Simulation summary

2H-WSe2 in P6_3/mmc, no. 194, tantalum–phosphorus complex (TaW–PSe), 2H, expt. lattice constants, q = 0, Cs defect symmetry
functional: hybrid DFT (HSE06)
mean P–W distance (defect P to 2 W neighbours): 2.363 Å